compound; system; theory; remark; result
diamond (carbon); Co(i) defect, in the lowest-energy configuration along its migration path; DFT-r2SCAN; "a rival form or path lies close; this method missed its lab check"; "ΔV_rel (q = +1, E_F = E_V) 14.7 Å3; trace of the relaxation volume tensor for q = +1, E_F at the CBM 15.5 Å3"
Ge (germanium); N(Ge)-H(i), most stable geometry for each charge state; DFT-HSE06; -; "ΔV_rel (q = -1, E_F = E_V) -5.5 Å3; trace of the relaxation volume tensor for q = -1, E_F at the CBM -13.7 Å3"